DFT results

When Al2Ti in Fm-3m is calculated with PBEsol, the softest optical mode frequency at q = 0 (negative if unstable) is 239.7 cm-1.

When alpha-Ga2O3 in R-3c (+2.4% uniaxial strain along [0001], other dimensions held) is calculated with MACE-MPA-0 (machine-learned potential), the ΔE vs. the undeformed cell is 5.233 meV/atom and the uniaxial tensile stress (negative in compression) is 6.936 GPa.